Zr2CoCuSn2 (P3m1); PBEsol+DMFT at 600 K with a fixed double counting; magnetic ions' share of the states at the poorer edge of the gap by DMFT, taken as 0 if there is no gap or a wide band sets it 0.00 %
Rb2AsCl5 (P21/c); r2SCAN+rVV10; volume 29.0 Å³/atom